Calculated properties

When an O atom (neighbours Ga at 1.79 Å (which has 4 O), Ga at 1.79 Å (4 O); 2.98 Å from the defect) at an O vacancy (charge +2; the missing O was bonded to 2 In and 2 Zn; nearest metals Zn at 2.3 Å, Zn at 3.1 Å, In at 3.1 Å and In at 3.2 Å) in low-density non-crystalline InGaZnO4 (mass density 5.24 g/cm³) is calculated with LAK on r²SCAN geometries (remark: such values missed their lab check; a learned potential made the glass), the ¹⁷O quadrupolar coupling constant C_Q is -4.74 MHz and the electric-field-gradient (EFG) asymmetry η is 0.53.